Te diffusion along the coincidence interface between Rh (111) and the Al-terminated (0001) face of α-Al₂O₃, surface cell ratio 3:1, misorientation 30°, ε1 = -2.2% and ε2 = -2.2% in Al₂O₃ / RPBE (remark: the same calculation in r2SCAN missed its lab check; an idealized interface; the cell's two interfaces act on each other across the thin layer) / ΔE_seg (reference: most stable solute site in bulk Rh, negative = segregation favored): -0.88 eV